First-principles data

Crystal & Case & Theory & Remark & Result \\
\hline
formation of Mo(NH)(OH)Cl* and Cl* from Mo(NH)(OH)Cl$_2$* on the Mo/N-terminated β-Mo$_2$N(001) slab & - & r2SCAN+rVV10//rev-vdW-DF2 & the same calculation in rev-vdW-DF2 missed its lab check; the program warned about an electronic state & activation energy from the adsorbed reactant 0.74 eV \\
C$_2$H$_2$(ads) → 2 CH(ads) on Ti$_5$Si$_3$(0001) with Si/Ti termination & - & rev-vdW-DF2 & this method missed its lab check; the program warned about an electronic state; the saddle has no imaginary mode on a rigid slab; the barrier may be too low, as DFT didn't follow the whole path & activation energy from the adsorbed reactant 1.85 eV \\
elementary step Al(CH$_3$)$_2$F* → Al(CH$_3$)$_2$* + F* at the Al/Ni-terminated (110) surface of NiAl & - & optB88-vdW//rev-vdW-DF2 & the same calculation in rev-vdW-DF2 missed its lab check; the top lies below the separated reactants or products & activation energy from the adsorbed reactant 0.56 eV; transition-state energy referenced to the vapour-phase reactant -0.79 eV \\
elementary step CH$_3$NH* → CH$_2$NH* + H* at the Al/Co-terminated (110) surface of CoAl & - & optB88-vdW//rev-vdW-DF2 & the same calculation in rev-vdW-DF2 missed its lab check & activation energy from the adsorbed reactant 0.55 eV \\
the reaction CH3CH2O* → CH3CHO* + H* on Rh(111) & - & rev-vdW-DF2 & this method missed its lab check & activation energy from the adsorbed reactant 0.58 eV \\
dissociation of SiBr$_2$N(CH$_3$)$_2$* into SiBrN(CH$_3$)$_2$* and Br* on Si-terminated hexagonal MoSi$_2$(10$\bar{1}$1) & - & r2SCAN+rVV10//rev-vdW-DF2 & the same calculation in rev-vdW-DF2 missed its lab check & activation energy from the adsorbed reactant 0.18 eV \\
dissociation of adsorbed Mo(N(CH$_3$)$_2$)3 into adsorbed Mo(N(CH$_3$)$_2$)2 and N(CH$_3$)$_2$ on Si-terminated Mo$_3$Si(110) & - & r2SCAN+rVV10//rev-vdW-DF2 & the same calculation in rev-vdW-DF2 missed its lab check & activation energy from the adsorbed reactant 0.33 eV \\
the reaction SiH2N(C(CH3)(NCH3))(CH3)* → Me-amd* + SiH2* on Ru(10-11) & Me-amd: N,N'-dimethylacetamidinate & rev-vdW-DF2 & this method missed its lab check & activation energy from the adsorbed reactant 0.57 eV \\
elementary step Al(CH$_3$)$_3$I* → Al(CH$_3$)$_3$* + I* at the Al/Sc-terminated (111) surface of Al$_3$Sc & - & rev-vdW-DF2 & this method missed its lab check; an adsorbate has partly split & activation energy from the adsorbed reactant 0.09 eV \\
CCHCHCHCC(a) → CCCHCHCC(a) + H(a) on the Mo(321) facet & - & optB88-vdW//rev-vdW-DF2 & the same calculation in rev-vdW-DF2 missed its lab check & activation energy from the adsorbed reactant 1.00 eV \\
reaction cyclo[CH(SiCl3)CHCHCHCH]* → (Cp)* + SiCl3* on Ni/Si-terminated NiSi(010) (axes b < a < c) & - & optB88-vdW//rev-vdW-DF2 & the same calculation in rev-vdW-DF2 missed its lab check & activation energy from the adsorbed reactant 1.77 eV; transition-state energy referenced to the vapour-phase reactant -0.51 eV \\
HCN_ads → CH_ads + N_ads on silicon-terminated Mo$_5$Si$_3$(110) & - & rev-vdW-DF2 & this method missed its lab check & activation energy from the adsorbed reactant 0.82 eV; transition-state energy referenced to the vapour-phase reactant -0.83 eV \\
Ta(CH$_3$)Cl_ads → Ta(CH$_3$)_ads + Cl_ads on silicon-terminated TaSi$_2$(10$\bar{1}$2) & - & RPBE//rev-vdW-DF2 & - & activation energy from the adsorbed reactant 0.63 eV \\
BNB(a) → BN(a) + B(a) on the Ir(111) facet & - & RPBE//rev-vdW-DF2 & - & activation energy from the adsorbed reactant 1.65 eV \\
the reaction SiCl2CH2CHCH2* → CH2CHCH2* + SiCl2* on Si-terminated CoSi2(111) & - & r2SCAN+rVV10//rev-vdW-DF2 & the same calculation in rev-vdW-DF2 missed its lab check & activation energy from the adsorbed reactant 0.78 eV \\
reaction Al(iPr-amd)I2* → AlI2* + iPr-amd* on Al-terminated θ-CuAl2(001) & iPr-amd: N,N'-diisopropylacetamidinate & r2SCAN+rVV10//rev-vdW-DF2 & the same calculation in rev-vdW-DF2 missed its lab check; the saddle has no imaginary mode on a rigid slab; the surface itself rearranges; further bonds break past the saddle & activation energy from the adsorbed reactant 1.58 eV; transition-state energy referenced to the vapour-phase reactant 0.09 eV \\
reaction SiOC(CH3)(CHC(CH3)(O))* → acac* + Si* on Si-terminated PtSi(011) (axes b < a < c) & acac: acetylacetonate & RPBE//rev-vdW-DF2 & the barrier may be too low, as DFT didn't follow the whole path; a much lower path may exist & activation energy from the adsorbed reactant 1.37 eV \\
the reaction SiBrI3* → SiI3* + Br* on Si-terminated tetragonal WSi2(112) & - & r2SCAN+rVV10//rev-vdW-DF2 & the same calculation in rev-vdW-DF2 missed its lab check; an adsorbate has partly split; the barrier may be far too high, as the path may not begin at the reactant's lowest pose; the saddle is mainly another motion than the bond's breaking; further bonds break past the saddle & activation energy from the adsorbed reactant 1.02 eV \\
SiH$_2$F$_2$_ads → SiH$_2$F_ads + F_ads on silicon-terminated NbSi$_2$(10$\bar{1}$2) & - & rev-vdW-DF2 & this method missed its lab check & activation energy from the adsorbed reactant 0.55 eV; transition-state energy referenced to the vapour-phase reactant -0.30 eV \\
Ta(NH$_2$)Cl$_5$(ads) → Ta(NH)Cl$_5$(ads) + H(ads) on ε-TaN(10$\bar{1}$1) (N termination) & - & optB88-vdW//rev-vdW-DF2 & the same calculation in rev-vdW-DF2 missed its lab check & activation energy from the adsorbed reactant 0.53 eV \\
elementary reaction Hf(N(CH$_3$)$_2$)4(ad) → Hf(N(CH$_3$)$_2$)3(ad) + N(CH$_3$)$_2$(ad) on HfN(100) (Hf/N-terminated) & - & r2SCAN+rVV10//rev-vdW-DF2 & the same calculation in rev-vdW-DF2 missed its lab check; the program warned about an electronic state & activation energy from the adsorbed reactant 0.58 eV; transition-state energy referenced to the vapour-phase reactant -3.24 eV \\
Al(N(CH$_3$)$_2$)Cl$_2$* → Al(N(CH$_3$)$_2$)Cl* + Cl* on the Al-terminated Al$_3$Ta(110) surface & - & RPBE//rev-vdW-DF2 & - & activation energy from the adsorbed reactant 0.43 eV; transition-state energy referenced to the vapour-phase reactant -1.09 eV \\
Al(CH$_3$)ClF* dissociation to AlClF* + CH$_3$* on Al$_3$Ti(110)-Al & - & RPBE//rev-vdW-DF2 & - & activation energy from the adsorbed reactant 0.41 eV; transition-state energy referenced to the vapour-phase reactant -0.65 eV \\
reaction Al(CH3CH(CH2)CH3)(CH2CHCH2)* → Al(CH3CH(CH2)CH3)* + CH2CHCH2* on Al/Rh-terminated RhAl(110) & - & rev-vdW-DF2 & this method missed its lab check & activation energy from the adsorbed reactant 0.19 eV \\